Simulation summary

- wurtzite gallium(III) nitride (P6_3mc, hexagonal), Ir incorporated on the Ga sublattice, charge 0, spin 1, about Cs symmetry, nucleus: Ga with 4 N at 1.94 to 1.97 Å, 3.26 Å from the atom with the most spin: PBEsol on HSE06 geometries (remark: the isotropic part lacks core polarization) Fermi contact term for ⁶⁹Ga 22.4 MHz, b(⁶⁹Ga) (axial hf term, A∥ = a + 2b) 1.16 MHz